When SiCl2I2* → SiClI2* + Cl* on the Si-terminated Mo5Si3(110) surface is calculated with harmonic transition-state theory on optB88-vdW//rev-vdW-DF2 (remark: the same calculation in rev-vdW-DF2 missed its lab check on barriers; DFT didn't follow the whole path), the log10 of the rate constant of the forward reaction in s⁻¹ at 200 °C is 12.4, the log10 of the rate constant of the forward reaction in s⁻¹ at 300 °C is 12.4, the log10 of the rate constant of the forward reaction in s⁻¹ at 400 °C is 12.4, the log10 of the reverse rate constant in s⁻¹ at 300 °C, per site at unit coverages is -2.2 and the log10 of the reactive sticking probability at 300 °C is 0.0. We ran harmonic transition-state theory on RPBE//rev-vdW-DF2 on the reaction SiH2I2* → SiHI2* + H* on Si-terminated CoSi2(111) precovered with 5.4 Co per nm² (1.12 nm² cell) (remark: an adsorbed state may be short-lived; it may split as it lands; no saddle was found on the path) and found that its log10 of the rate constant of the forward reaction in s⁻¹ at 200 °C is 13.0, its log10 of the rate constant of the forward reaction in s⁻¹ at 300 °C is 13.1 and its log10 of the rate constant of the forward reaction in s⁻¹ at 400 °C is 13.1. When MoOF4* dissociation to MoF4* + O* on C2H5/Mo(110) with 3.6 C2H5 species/nm² (slab cell with a surface area of 1.12 nm²) is calculated with harmonic transition-state theory on r2SCAN+rVV10//rev-vdW-DF2 (remark: the same calculation in rev-vdW-DF2 missed its lab check on clean surfaces' barriers; the layer rearranges into a higher form than its reference, and a lower one may exist; it may split as it lands; may be too fast, as any rise to the separated fragments isn't counted), the log10 of the rate constant of the forward reaction in s⁻¹ at 200 °C is 11.8, the log10 of the rate constant of the forward reaction in s⁻¹ at 300 °C is 12.0 and the log10 of the rate constant of the forward reaction in s⁻¹ at 400 °C is 12.1. When Si2H6* → SiH3SiH2* + H* on acac-precovered Ir(211) (1.6 acac/nm²) (1.82 nm² cell, acac: acetylacetonate) is calculated with harmonic transition-state theory on rev-vdW-DF2 (remark: this method missed its lab check on clean surfaces' barriers; it may split as it lands; the layer has a lower arrangement that the search missed; the search may have missed a lower arrangement of the layer; the saddle is mainly another motion than the bond's breaking; may be too fast, as any rise to the separated fragments isn't counted; a reactant or product has no intact minimum), the log10 of the rate constant of the forward reaction in s⁻¹ at 200 °C is 12.0, the log10 of the rate constant of the forward reaction in s⁻¹ at 300 °C is 12.1 and the log10 of the rate constant of the forward reaction in s⁻¹ at 400 °C is 12.1. When the surface reaction AlCl(ads) + H(ads) → Al(ads) + HCl(ads) on Rh(100) is calculated with harmonic transition-state theory on optB88-vdW//rev-vdW-DF2 (remark: the same calculation in rev-vdW-DF2 missed its lab check on barriers; freeing the products takes more than this barrier; only an estimate, as no saddle converged; a reactant or product has no intact minimum), the log10 of the forward rate constant in site⁻¹ s⁻¹ at 200 °C and unit coverages is -6.7, the log10 of the forward rate constant in site⁻¹ s⁻¹ at 300 °C and unit coverages is -3.3 and the log10 of the forward rate constant in site⁻¹ s⁻¹ at 400 °C and unit coverages is -0.8. When the elementary step CH2CH* → CH2* + CH* on Ti5Si3(0001) with mixed Si/Ti termination is calculated with harmonic transition-state theory on RPBE//rev-vdW-DF2 (remark: the program warned about an electronic state), the log10 of the rate constant of the forward reaction in s⁻¹ at 200 °C is 2.6, the log10 of the rate constant of the forward reaction in s⁻¹ at 300 °C is 4.5, the log10 of the rate constant of the forward reaction in s⁻¹ at 400 °C is 5.8 and the log10 of the reverse rate constant in s⁻¹ at 300 °C, per site at unit coverages is -0.3. When Al(CH3)3Br(a) → Al(CH3)3(a) + Br(a) on Al-terminated Al3Ta(110) predosed to a coverage of 8.6 C atoms/nm² (slab cell with a surface area of 1.4 nm²) is calculated with harmonic transition-state theory on rev-vdW-DF2 (remark: this method missed its lab check on clean surfaces' barriers; the surface itself rearranges; the layer rearranges into a lower form than its reference; the layer has a lower arrangement that the search missed; counts from the reactant's rearranged layer; may include a further rebuilding of the surface), the log10 of the rate constant of the forward reaction in s⁻¹ at 200 °C is 7.2, the log10 of the rate constant of the forward reaction in s⁻¹ at 300 °C is 8.4 and the log10 of the rate constant of the forward reaction in s⁻¹ at 400 °C is 9.2. We ran harmonic transition-state theory on r2SCAN+rVV10//rev-vdW-DF2 on the surface reaction H2O* + O* → 2 OH* on an Ru(10-15) slab precovered with 8.9 O adatoms per nm² (slab cell with a surface area of 1.35 nm²) (remark: the same calculation in rev-vdW-DF2 missed its lab check on clean surfaces' barriers; the layer rearranges into a higher form than its reference, and a lower one may exist; the search may have missed a lower arrangement of the layer) and found that its log10 of the forward rate constant in site⁻¹ s⁻¹ at 200 °C and unit coverages is 11.1, its log10 of the forward rate constant in site⁻¹ s⁻¹ at 300 °C and unit coverages is 11.4, its log10 of the forward rate constant in site⁻¹ s⁻¹ at 400 °C and unit coverages is 11.6 and its log10 of the reverse rate constant in s⁻¹ at 300 °C, per site at unit coverages is 9.1.